Calculated properties

alpha-Al2O3, H_{i}-Ga_{Al} associate, charge -1, C3 symmetry, atom: the defect's H, with 1 Ga and 1 Al as neighbours by r²SCAN -> highest single-atom vibrational wavenumber with all other atoms frozen 2176 1/cm, single-atom vibrational frequency along the axis of intermediate stiffness with all other atoms frozen 1279 1/cm, ν̃_E (softest axis, all other atoms fixed) 1277 1/cm
Si, H_{i}-C_{i} associate, charge 0, C1 symmetry, atom: the defect's H, with 1 C as neighbours by r²SCAN -> highest single-atom vibrational wavenumber with all other atoms frozen 2839 1/cm, single-atom vibrational frequency along the axis of intermediate stiffness with all other atoms frozen 1053 1/cm, ν̃_E (softest axis, all other atoms fixed) 933 1/cm